When a surface Ir atom (bonded to 9 Ir, and to C of the adsorbate; 1.2 Å below the adsorbate-free surface's top heavy atom; one of 2 alike) beside reacted Mo(CO)6 (split into C5MoO5 (on Ir and O) and CO (on Ir)) on O-covered Ir(111) (0.25 ML, fcc sites, 2×2) (θ = 0.98 nm⁻²) is calculated with PBEsol ΔSCF on r2SCAN+rVV10 geometries (remark: its lab check passed, but had no case like this; other products may be lower), the Ir 4f7/2 binding energy (referenced to the Fermi level, calibrated to one measured line) is 60.40 eV and the ΔBE(Ir 4f7/2) vs. the substrate peak is -0.40 eV.